r²SCAN predicts that tetragonal Zr3Pb (space group I-4) has a volume of 24.1 Å3/atom.

HSE06 (on a learned potential's structures, which DFT didn't relax again where its forces were small, with any size correction from that potential's own relaxations, and in HSE06's lattice) predicts that rhombohedral ZnNiO2 (space group R-3m) has a HSE06 migration barrier of interstitial Cu along the lowest-energy path of 0.13 eV.

r²SCAN predicts that orthorhombic Sr3AgSn2 (space group Pnma) has a shear modulus of 12 GPa and a Young's modulus (Y) of 31 GPa.

spin-polarised G0W0@r2SCAN gives tetragonal HfNbO4 (space group I41md) (start: r²SCAN) a lowest empty d level relative to the conduction band minimum (G0W0 on top of r²SCAN) of 0.00 eV.

r²SCAN gives the orthorhombic Cu3NbSe2S2(110) surface (space group Cmm2) a VBM depth below vacuum of 4.77 eV.

r²SCAN predicts that tetragonal In4SbTe3 (space group I4/mmm) has a formation energy of -0.34 eV per atom.

r²SCAN gives monoclinic BaBeSiO4 (space group Cm) (remark: without LO-TO splitting) a highest-frequency Γ mode without LO–TO splitting of 975 cm^-1.

HSE gives GdWO4Br (space group P-1) a calculated bandgap energy of 3.67 eV.